First-principles data

## isolated system of one neutral silicon atom and one neutral molybdenum atom, lowest electronic state found, spin-unrestricted
scalar-relativistic r²SCAN results
net number of unpaired spins (1.1 Å apart): 2
net number of unpaired spins (1.2 Å apart): 2
net number of unpaired spins (1.3 Å apart): 4
net number of unpaired spins (1.4 Å apart): 4
net number of unpaired spins (1.5 Å apart): 4
net number of unpaired spins (1.6 Å apart): 4